Computed values

Formula & Symmetry & Functional & Magnetic moment [μB per atom] \\
\hline
Fe$_{64}$AgSi$_{63}$ & Pm-3m & DFT-PBEsol & 0.0 \\
AgPS & Pbcn & DFT (r2SCAN) & 0.0 \\
YCu$_{18}$Sc$_{17}$O$_{36}$ & P-3m1 & r²SCANh & 0.0 \\
Au$_{2}$SnTeS$_{2}$ & Imm2 & r²SCAN+rVV10 & 0.0 \\